DFT results

With r2SCAN meta-GGA, we obtain for cubic ordered Zn4As2.5P0.5 (space group F-43m, cubic) a permittivity at 633 nm (ε1) of 5.8 and a permittivity at 633 nm (ε2) of 5.9.
With r2SCAN+U, we obtain for CsSrTiF6 (space group Imma) an effective density of valence states at 300 K of 1.3e+21 per cm³ and a distance to the next valence band of its spin of 0.00 eV.
Calculations on tetragonal NiPtZn2 (space group P4/mmm, tetragonal) with r2SCAN meta-GGA (remark: metallic, and in good metals electrons carry most of the heat) yield a bulk over shear modulus of 2.61, a longitudinal sound speed of 4.72 km/s, a transverse sound speed of 2.38 km/s, a mean sound speed of 2.67 km/s, a Debye temperature of 338 K and a minimum lattice thermal conductivity of 0.96 W/(m K).
With r2SCAN+rVV10, we obtain for monoclinic Ba3Ga2Sb4 (space group C2/m, monoclinic) a band centre from the Fermi level (filled shells, Sb 5s) of -8.85 eV, an electrons per atom (filled shells, Sb 5p) of 4.1 and a band centre from the Fermi level (filled shells, Sb 5p) of -2.07 eV.
With r2SCAN+rVV10, we obtain for CsCuZn2Cl6 (space group C2/c) a distance to the next valence band of 0.00 eV.
With r2SCAN meta-GGA, we obtain for rhombohedral Rb3GeF7 (space group R-3m, rhombohedral) an electron density of states mass of 0.58 m_e, an effective density of conduction states at 300 K of 1.1e+19 per cm³, a distance to the next conduction band of 1.79 eV, a hole mass of 7.8 m_e, a hole density of states mass of 19 m_e and an effective density of valence states at 300 K of 2.1e+21 per cm³.
With r2SCAN meta-GGA, we obtain for NbNiIrGa (space group I-4m2) a wavelength (dip in reflectance) of 430 nm and a reflectance (dip in reflectance) of 51 %.
Calculations on Cs2AgRuCl6 (space group P-3m1) with r2SCAN+rVV10 yield an electron density of states mass of 1.2 m_e, an effective density of conduction states at 300 K of 3.4e+19 per cm³, a distance to the next conduction band of its spin of 1.64 eV, a distance to the conduction bottom of the other spin of 1.22 eV, a hole mass of 3.2 m_e and a hole density of states mass of 3.4 m_e.
Calculations on Ca3CrN3 (space group P63/m) with r2SCAN meta-GGA yield a resistivity times mean free path along worst axis of 159 ×10⁻¹⁶ Ω m².
Calculations on BaAu2SiSeS3 (space group P1) with r2SCAN+rVV10 shifted to the HSE06 gap yield a refractive index at 589 nm (at 33° from b) of 2.67, a refractive index at 589 nm (at 55° from c) of 2.71 and a refractive index at 589 nm (at 21° from a) of 2.78.
Calculations on Tl4SrZn3F12 (space group Im-3m) with r2SCAN shifted to the HSE06 gap yield a refractive index at long wavelengths of 1.77, an electronic permittivity of 3.13, a refractive index at 589 nm of 1.80, a Abbe number of 35, an onset of direct absorption at 1 per μm of 5.38 eV and a computed onset above band gap of 0.11 eV.
Calculations on Pt2ZnGa (space group P4/mmm) with r2SCAN meta-GGA (remark: metallic, and in good metals electrons carry most of the heat) yield a bulk over shear modulus of 2.99, a longitudinal sound speed of 4.38 km/s, a transverse sound speed of 2.11 km/s, a mean sound speed of 2.37 km/s, a Debye temperature of 290 K and a minimum lattice thermal conductivity of 0.81 W/(m K).